compound	case	method	result
transition state of the gas-phase protolysis TaH3Cp2 + HCl → TaH2Cp2Cl + H2	singlet path	ωB97X-D3(BJ)	H-H distance (forming bond) 0.78 Å; H-H Mayer bond order (forming bond) 0.81
transition state for gas-phase oxidative addition of H2 to CoH(PF3)3 to give CoH3(PF3)3	singlet path, step 2 of 2	ωB97X-D3(BJ)	H-H distance (bond that the reaction breaks) 1.38 Å; H-H Mayer bond order (bond that the reaction breaks) 0.21; Co-H distance (bond that the reaction forms) 1.46 Å; Co-H Mayer bond order (bond that the reaction forms) 0.66
transition state of the gas-phase silylation WH2Cp2 + SiHCl3 → WH(SiCl3)Cp2 + H2	singlet path	ωB97X-D3(BJ)	H-H distance (forming bond) 0.77 Å; H-H Mayer bond order (forming bond) 0.84
transition state of the gas-phase protolysis MoH2Cp2 + CH3CH(CH3)OH → MoH(CH3CH(CH3)O)Cp2 + H2	singlet path	ωB97X-D3(BJ)	H-H distance (forming bond) 0.95 Å; H-H Mayer bond order (forming bond) 0.59